near-interface O vacancy in a-Al2O3/β-Ga2O3(-201), 2.6 Å into the amorphous Al2O3 from interface 2, at a site bonded to 3 Al
functional: HISS
remark: one site in one model; includes a wider rearrangement of the stack; not converged with the cell's size; a lower structure may be missing; the same calculation in HSE06 missed its lab check
thermodynamic transition level ε(+2/0) relative to the β-Ga2O3 VBM: 4.72 eV